First-principles data

Calculations on the reaction NH3(g) + C2H5* → NH2* + C2H6(g) (exchange with a surface group; the molecule's H atom bonds to the surface group's C atom, and the rest of the molecule stays on the surface) at a surface Ga atom on H/GaN(0001), with the reaction site excluded from the H coverage (θ_H = 0.75 ML, neighbouring Ga site occupied by H, cell area 1.05 nm²) with r2SCAN+rVV10 (remark: not checked against measurements) yield an adsorption energy before reaction (negative if bound) of -1.93 eV, a reaction energy (from the separated reactants to the separated products) of -0.66 eV, a reaction energy (from the separated reactants to the adsorbed products, before desorption) of -1.14 eV and a desorption energy of the gaseous product of 0.48 eV.
Calculations on the gas-phase dissociative ionization e⁻ + NHMe → CH2=NH⁺ + H + 2 e⁻ (parent molecule: methylaminyl radical) with r2SCAN-D4//ωB97X-D3(BJ) (remark: not checked against measurements) yield a thermochemical threshold energy at 0 K of 11.14 eV.
With PBEsol on rescaled r2SCAN geometries, we obtain for a freestanding 0.67 nm thick membrane with (110) surface orientation, made of W (No. 229) (slab of 3 atomic layers, ordered O adlayer (7 atoms/nm²) on the top surface, 300 K, transport along [001]) (remark: not checked against measurements) a ballistic conductance per width (Fermi level shifted by -0.2 eV) of 8.37 G₀/nm, a ballistic conductance per width (Fermi level shifted by -0.1 eV) of 7.93 G₀/nm, a ballistic conductance per width (Fermi level shifted by +0.1 eV) of 8.26 G₀/nm and a ballistic conductance per width (Fermi level shifted by +0.2 eV) of 8.44 G₀/nm.
Calculations on cleavage of the ZnCl–NiPr2 bond in gas-phase ZnCl(NiPr2) with B2GP-PLYP-D3(BJ)//ωB97X-D3(BJ) (remark: not checked against measurements) yield a bond dissociation energy at 0 K of 3.07 eV.
Calculations on the transition state of the gas-phase reaction Si(CH3)2(N(CH3)2)2 + HOSiH2OSiH2OH → Si(CH3)2(N(CH3)2)(OSiH2OSiH2OH) + HN(CH3)2 (singlet path; path: proton relay through the neighboring OH; second reactant: a molecular model of a pair of neighbouring silanols; surface modeled: silica) with ωB97X-D3(BJ) yield a Si-N distance (breaking bond) of 1.88 Å, a Si-N Mayer bond order (breaking bond) of 0.81, a H-O distance (shorter breaking bond) of 1.01 Å, a H-O Mayer bond order (shorter breaking bond) of 0.80, a H-O distance (longer breaking bond) of 1.35 Å and a H-O Mayer bond order (longer breaking bond) of 0.41.
With PBE0-D3(BJ)//ωB97X-D3(BJ), we obtain for the gas-phase ion-pair formation e⁻ + SiPh(OMe) → SiPh⁺ + OCH3⁻ + e⁻ (remark: not checked against measurements) a thermochemical threshold energy at 0 K of 9.66 eV.
With r2SCAN-D4//ωB97X-D3(BJ), we obtain for the product complex of the gas-phase silylation Ta(N(CH3)2)5 + SiH4 → Ta(N(CH3)2)4(SiH3) + HN(CH3)2 (singlet spin state) (remark: not checked against measurements) an enthalpy at 298 K relative to the separated reactants of 27.4 kJ/mol.
With r2SCAN, we obtain for the 14 O atoms (those within 4 Å of the defect) at an O vacancy holding one H (charge -1; as H on metal; the missing O was bonded to 1 In, 1 Ga and 1 Zn; nearest metals Zn at 1.9 Å, In at 2.2 Å, Ga at 2.4 Å, Ga at 3.0 Å and Ga at 3.4 Å) in amorphous In-Ga-Zn-O (In:Ga:Zn = 2:1:1) (remark: not checked against measurements; a learned potential made the glass; metals trap two of the electrons, and in HSE06 such forms are almost never as stable as charge +1; includes a lasting rearrangement of the glass; without the cell's charged background, about 0.2 eV higher per unit of positive charge) a mean initial-state O 1s binding-energy shift (relative to the same atoms without the defect) of -0.17 eV.